Computed values

[HSE] baddeleyite-type HfO2, Sn–Ti complex (SnHf–TiHf), charge +1, spin 1/2, about C1 symmetry, nucleus: Sn with 7 O at 2.03 to 2.37 Å, part of the defect, 2.27 Å from the atom with the most spin (remark: the isotropic part lacks core polarization): smallest-magnitude ¹¹⁹Sn A-tensor principal component = 65.0 MHz, intermediate-magnitude principal value of the ¹¹⁹Sn hyperfine tensor = 69.2 MHz, principal ¹¹⁹Sn hyperfine coupling constant of largest magnitude = 77.5 MHz